Calculated properties

According to r2SCAN meta-GGA, Nd3MnGaS7 in P63 has a mean-field transition temperature TMF without 4f moments of 339 K, a Curie–Weiss temperature excluding 4f moments of -349 K and a spin wave (SW) bandwidth WSW of 35 meV.